Computed values

Within r2SCAN, CoPdS2 (space group C2) is found to have a magnetization M of 0.00 μ_B/atom. Sc2RhIr11Sn2B2 (space group Pmm2) was studied in r2SCAN, where its magnetization M equals 0.00 μ_B/atom. HgCd2BeTe4 (space group P21) was studied in r2SCAN+rVV10, where its magnetization M equals 0.00 μ_B/atom. Within HSE06, BaAcGe3 (space group I-42d) is found to have a magnetization M of 0.00 μ_B/atom.